Formula & Case & Theory & Remark & H-O ICOHP (avg.), added H attached to 1 O [eV] & Mean ICOBI per H–O bond, added H with 1 O neighbors \\
\hline
initially bare bixbyite Y2O3(111), after adsorbing 4.6 HBr per nm² & 1.94 nm² cell & r2SCAN+rVV10 & a rebuilt layer, which a real surface needn't reach; from a provisional projection & -9.15 & 0.77 \\
pristine rutile GeO$_{2}$(110) after adsorption of 2.8 HF/nm² & simulation cell with a 1.07 nm² cross-section parallel to the surface & r2SCAN+rVV10 & from a provisional projection; sensitive to the slab's thickness & -9.10 & 0.75 \\